Computed values

DFT-r2SCAN gives orthorhombic Ti$_2$La$_2$O$_7$ (#36) a C$_{44}$ of 46.6 GPa, a C$_{55}$ of 121 GPa and a C$_{66}$ of 75.4 GPa.